Crystal & Symmetry & Functional & First-neighbor distance r(C–H) [Å] & First-neighbor distance r(O–N) [Å] & C–C nearest-neighbor distance [Å] & First-neighbor distance r(C–S) [Å] \\
\hline
C₃H₃NO₂S₂ & P2₁/c & r2SCAN+rVV10 & 1.08 & 1.25 & 1.37 & 1.72 \\